DFT results

| crystal | space group | system | functional | density of electronic states g(E) within roughly 0.4 eV on either side of the Fermi level [states/eV per atom] |
|---|---|---|---|---|
| Zr₅CdPb₃ | P6₃/mcm | (0001) biaxial strain, ε = -1% | mTASK | 0.652 |